With r2SCAN, we obtain for TiNi4Zn3 in Pmma a states at the Fermi level of 0.38 per eV per atom. With r2SCAN, we obtain for Y2ZrN3 in No. 139 a states at the Fermi level of 0.18 per eV per atom. With r2SCAN, we obtain for Hf3InC2 MAX phase a states at the Fermi level of 0.23 per eV per atom. With r2SCAN, we obtain for Y3Pd4Ge4 in No. 71 a states at the Fermi level of 0.55 per eV per atom. Calculations on Ba4AsSBr2 in P2/m with r²SCAN+rVV10 yield a states at the Fermi level of 0.30 per eV per atom. Calculations on Ti2Rh5As in Pbam with r2SCAN yield a states at the Fermi level of 0.11 per eV per atom. With r²SCAN+rVV10, we obtain for Ca3Pd2Sb4 in C2/m a states at the Fermi level of 0.42 per eV per atom. With r2SCAN, we obtain for CaNiGa3Ge in I4mm a states at the Fermi level of 0.30 per eV per atom. Calculations on NdMg12 in I4/mmm with r2SCAN yield a states at the Fermi level of 0.36 per eV per atom. Calculations on Sc4Ge3 in No. 220 with r2SCAN yield a states at the Fermi level of 0.11 per eV per atom. Calculations on CaLaPt2In4 in No. 38 with r2SCAN yield a states at the Fermi level of 0.49 per eV per atom. Calculations on Er3Ir3Ga8 in No. 71 with r2SCAN yield a states at the Fermi level of 0.42 per eV per atom. With r2SCAN, we obtain for Cu4Zn5 in No. 139 a states at the Fermi level of 0.24 per eV per atom. With r2SCAN, we obtain for Hf3Zr4Ti in No. 25 a states at the Fermi level of 1.08 per eV per atom. Calculations on CsCu3MnSe4 in P21/m with r2SCAN yield a states at the Fermi level of 0.32 per eV per atom. With r2SCAN, we obtain for PaSc3Tc3 in No. 160 a states at the Fermi level of 0.87 per eV per atom. With r²SCAN+rVV10, we obtain for La8Ir3Te4Se in R-3m a states at the Fermi level of 0.68 per eV per atom. Calculations on Mg2NiIn in No. 194 with r2SCAN yield a states at the Fermi level of 0.37 per eV per atom. Calculations on Mo2GeC in No. 194 with r2SCAN yield a states at the Fermi level of 0.51 per eV per atom. Calculations on YBi3Ru4O14 in No. 166 with r2SCAN yield a states at the Fermi level of 0.26 per eV per atom. Calculations on MgPtSn in No. 62 with r2SCAN yield a states at the Fermi level of 0.25 per eV per atom. Calculations on CuAg4Au4 in I4/mmm with r2SCAN yield a states at the Fermi level of 0.25 per eV per atom. With r2SCAN, we obtain for Mg2Pd3In3 in No. 193 a states at the Fermi level of 0.22 per eV per atom. Calculations on RuBr3 in No. 193 with r²SCAN+rVV10 yield a states at the Fermi level of 0.67 per eV per atom.